DFT results

formula  space group  method  remark  E_form [eV atom⁻¹]  experiment
Al3BiAsSb  P3m1  LDA  -  -0.18  -
AuInO3  C2/c, No. 15  PBE  -  -0.79  -
wurtzite boron phosphide  -  r²SCAN  doubtful: it includes the strain energy of another functional's geometry  -0.47  BP (phase not stated): formation enthalpy = -0.598 eV/atom (298 K, crystalline, fluorine bomb calorimetry)
CuIn2Al3O8  Cm  PBEsol  doubtful: it includes the strain energy of another functional's geometry  -2.19  -